DFT results

amorphous Al2O3 with 7.2 OH per nm², C atom (bonded to N and 2 C; one of 2 alike) of intact adsorbed benzotriazole, coverage 0.90 per nm²
functional: PBEsol ΔSCF on r2SCAN+rVV10 geometries
remark: not checked against measurements; one small patch, and a learned potential made the glass; the surface is metastable, as it has a lower form
core-level C 1s binding-energy shift (relative to C bonded to N and 2 C in gaseous benzotriazole, a mean over 2 such atoms): -0.22 eV

hydroxylated (101) face of α-cristobalite SiO2 with 4.9 OH nm⁻² present as single silanols, band of the Hf-O stretch of OH bonded to Hf (mixed with the bend of OH bonded to Hf; the lower in wavenumber of 2 such; 2 modes per cell) at the reacting site before the step Hf-O-H* + HfCl4 → Hf-O-HfCl3* + HCl (earlier: HfCl4 binds at O-H and loses Cl as HCl, then H2O replaces the grafted group's Cl with OH, releasing HCl (three times)), A_cell = 1.6 nm²
functional: DFT (PBEsol)
average bond length for the stretching mode: 2.028 Å

a-SiCN:H (21 at.% H, Si46N32C26H28), reaction Si-H + HBr → Si-Br + H2 of one molecule with one Si-H bond, at one 1.49 Å bond picked for a low transition state, with the attacked Si bonded to H at 1.49, N at 1.77, C at 2.01 and C at 2.08 Å, and the leaving H to 1 Si
functional: PBE0-D3(BJ) on r2SCAN+rVV10 geometries
remark: the glass is a bond-switching model; this glass's gap and easiest reactions may be those of defects; the molecule splits at another bond first
calculated product-state energy gap of the cell at the Gamma point: 3.16 eV

AlN (P63mc), cleavage through a sheet of Sb on N sites in the (10-10) plane, wurtzite structure, 1.62 Sb per nm² or 1 per 4 primitive cells of the plane, neutral cell, cut between atomic planes 1.79 Å apart, with Al and N outermost on both sides
functional: DFT (r2SCAN)
remark: not checked against measurements; may depend on the slab's thickness
segregation energy per Sb atom from the bulk to the relaxed fracture surface (negative for an embrittler): -6.85 eV
relative shift of the relaxed separation work from the pure-crystal value: -36.7 %
relaxed work of separation W_sep (both surfaces combined): 3.07 J/m²

diamond(001)-2x1, H-covered except at the site, reaction BH3(g) → BH2* + H* (dissociative adsorption) at the two atoms of one dimer (bare C and bare C), lateral cell area of 1.01 nm²
functional: r2SCAN+rVV10
remark: not checked against measurements
E_ads before reaction (negative = bound): -0.09 eV
energy of reaction, from isolated reactants to product: -3.80 eV

Ti occupying Si sites at the (211) twin boundary of C11b MoSi2, area per solute atom of 0.85 nm²
functional: DFT (PBEsol)
remark: not checked against measurements
solute-induced change in the work of separation per solute atom in the Rice-Wang model, solute staying where cleavage leaves it (negative = embrittling): 1.27 eV

amorphous HfO2 with a surface OH density of 6.7 nm⁻², surface O atom (bonded to H and 3 Hf; 1.6 Å below the adsorbate-free surface's top heavy atom) beside the adsorbed product of the step O-H* + Ta(NMe2)5 → O-Ta(NMe2)4* + HNMe2, surface concentration Γ = 0.84 nm⁻²
functional: r2SCAN ΔSCF on r2SCAN+rVV10 geometries
remark: its lab check passed, but had no case like this; one small patch, and a learned potential made the glass; the product may have lower forms
O 1s core-level binding energy (CLBE, from the surface's pre-adsorption vacuum level, aligned to one measured peak): 536.94 eV
O 1s BE shift from the substrate signal: 2.59 eV
O 1s BE shift from the substrate line (initial-state part only): 1.70 eV
final-state contribution to the O 1s core-level shift relative to the substrate peak: 0.89 eV

interstitial O near the interface of SiO2 on the polar faces of 4H-SiC, 0.6 Å into the amorphous SiO2 from interface 2, the C face, (000-1), of 4H-SiC against SiO2, bonded to 2 Si at charge 0, bonded to 2 Si at charge -2
functional: hybrid DFT (HSE06)
remark: one site in one model; a metastable level; includes a wider rearrangement of the stack; its rebonding leaves an atom further out short of a bond; the defect moves or rebonds away from this site; not converged with the cell's size; this method missed its lab check
E(-1/-2) − E_V in terms of the 4H-SiC valence band edge: 2.52 eV
E_CBM − ε(-1/-2) in 4H-SiC: 0.61 eV
-1/-2 trap level above the valence band edge of amorphous SiO2: 4.75 eV
energy from the -1/-2 transition level up to the amorphous SiO2 CBM: 2.72 eV